DFT results

formula & case & method & remark & result \\
\hline
(101)-oriented α-cristobalite SiO2 with 4.9 single surface silanol groups per square nanometer & etch step (*NH)Si(CH3)3 + HF(g) → *NH2 + SiF(CH3)3(g) (HF breaking the last Si-N back bond), 1.63 nm² slab model & r²SCAN+rVV10 & the saddle covers only a later part of the step & change in outward dipole moment per cell from the initial surface to the transition state -0.15 e Å \\
H-Ge(110) surface with each top Ge atom singly terminated & etch step (*Ge)(*GeH)GeCl2 + HCl(g) → (*GeH)GeCl3 + *GeH (HCl breaking the Ge-Ge back bond; once the site has reacted with 1 HCl), 1.36 nm² slab model & r²SCAN+rVV10 & the group breaks off before the etchant binds & change in outward dipole moment per cell from the initial surface to the transition state 0.15 e Å; Hirshfeld atomic charge q(Cl) of the reacting atom at the TS -0.04 e; Hirshfeld atomic charge q(H) of the reacting atom at the TS 0.06 e \\
pristine (010) facet of β-phase Ga2O3 & etch step *GaF + HF(g) → *GaF-F + H (on 1 O), where F is shared with Ga (HF splitting its H-F bond; once the site has reacted with 1 HF), 1.37 nm² slab model & r²SCAN+rVV10 & the molecule first splits at other atoms; the saddle covers only a later part of the step; the surface is metastable, as it has a lower form & change in outward dipole moment per cell from the initial surface to the transition state 0.05 e Å \\
(2×1) Si(100) with one hydrogen atom chemisorbed on each atom of the surface dimers & etch step (*Si)2SiBr2 → the surface without it + SiBr2(g) (SiBr2 leaving; once the site has reacted with 1 HBr), 1.18 nm² slab model & r²SCAN+rVV10 & the saddle covers only part of the step & change in outward dipole moment per cell from the initial surface to the transition state -0.05 e Å \\
bare GaAs(110) & etch step SOCl2(g) → Cl (on 1 Ga) + SOCl (on 1 As) (SOCl2 breaking its S-Cl bond), 1.35 nm² cell & r²SCAN+rVV10 & - & change in outward dipole moment per cell from the initial surface to the transition state -0.16 e Å; Δμ⊥ per cell (initial surface → adsorbed products, outward positive) -0.25 e Å \\
bare monoclinic ZrO2(-111) slab & etch step Br2(g) → Br (on 1 O) + Br (on 1 Zr) (Br2 breaking its Br-Br bond), 1.33 nm² slab model & r²SCAN+rVV10 & - & Δμ⊥ per cell (initial surface → adsorbed products, outward positive) -0.39 e Å \\
clean InP(001)-2×4 with mixed dimers & reaction GeH4(g) → GeH3* + H* (dissociative adsorption; GeH3 goes to the In atom and H to the P atom) at the two atoms of one dimer (bare In and bare P), lateral cell size 2.77 nm² & r²SCAN+rVV10 & - & change in outward dipole moment per cell from the initial surface to the transition state -0.19 e Å; change in the supercell dipole normal to the surface (positive outward), products adsorbed vs. before the step -0.22 e Å \\
hydroxylated α-Al2O3(0001), with 15.3 bridging OH per nm² & reaction O-Zr(NMe2)3* + H2O → O-Zr(NMe2)2(OH)* + HNMe2 (co-reactant's ligand exchange; following O-H* + Zr(NMe2)4 → O-Zr(NMe2)3* + HNMe2; the grafted Zr is bonded to one O and two OH of the surface), 1.37 nm² cell & r²SCAN+rVV10 & - & Δμz per cell (z outward, surface after the step minus surface before, any gaseous product removed) -0.11 e Å \\
hydroxylated HfO2(-111) of the monoclinic phase, with 2.3 terminal and 2.3 bridging OH groups per nm² & reaction O-H* + ZrBr4 → O-ZrBr3* + HBr (first ligand exchange), lateral cell size 1.31 nm² & r²SCAN+rVV10 & other bonds change too & change in outward dipole moment per cell from the initial surface to the transition state -0.51 e Å; E_HOMO − E_vac of the slab after the reaction step with any gaseous product removed -7.45 eV; vacuum-referenced LUMO level of the slab after the step and desorption of any gaseous product -3.35 eV; Δμz per cell (z outward, surface after the step minus surface before, any gaseous product removed) -0.58 e Å \\
H-saturated Si(001)-(2×1) with in-plane strain εxx = εyy = −1.5% & neutral In atom on Si's site, lateral cell size 2.29 nm² & r²SCAN+rVV10 & - & change in the cell's outward dipole (with In in the top atomic layer, from the slab with In in the ninth atomic layer) -0.15 e Å; change in the cell's outward dipole (with In in the second atomic layer, from the slab with In in the ninth atomic layer) -0.03 e Å; change in the cell's outward dipole (with In in the third atomic layer (between the dimer rows), from the slab with In in the ninth atomic layer) -0.10 e Å; change in the cell's outward dipole (with In in the third atomic layer (under a dimer row), from the slab with In in the ninth atomic layer) -0.18 e Å; change in the cell's outward dipole (with In in the fourth atomic layer (between the dimer rows), from the slab with In in the ninth atomic layer) 0.05 e Å; change in the cell's outward dipole (with In in the fourth atomic layer (under a dimer row), from the slab with In in the ninth atomic layer) -0.05 e Å \\
Si0.5Ge0.5(100)-(2×1), with one H on each dimer atom & etch step (*Ge)(*GeH)(*Si)SiH + H2O2(g) → (*GeH)(*Si)SiH(OH) + *Ge(OH) (H2O2 breaking the Si-Ge back bond), at the Si that starts bonded to H at 1.49, Si at 2.36, Ge at 2.40 and Ge at 2.45 Å, whose 2.40 Å bond breaks, 1.22 nm² cell & r²SCAN+rVV10 & one random arrangement of the alloy & outward surface dipole change per cell from before to after the step, with any gas-phase product removed 0.07 e Å \\
β-Si3N4(0001) with 6.0 Cl and 6.0 NH per nm² & etch step (*N)2(*NH)SiCl + HF(g) + H2O(g) → (*N)2(*NH)SiF + HCl(g) + H2O(g) (HF replacing Cl, with H2O as the proton's relay), 1.50 nm² cell & r²SCAN+rVV10 & - & change in outward dipole moment per cell from the initial surface to the transition state 0.31 e Å; outward surface dipole change per cell from before to after the step, with any gas-phase product removed 0.00 e Å \\
SiC (4H polytype, (0001) surface, each top Si singly H-terminated) & etch step (*C)3Si• + IF5(g) → (*C)3SiF + IF4(g) (the dangling bond taking F from IF5), 0.98 nm² slab model & r²SCAN+rVV10 & on the hexagonally stacked one of this polytype's two terraces & outward surface dipole change per cell from before to after the step, with any gas-phase product removed -0.10 e Å \\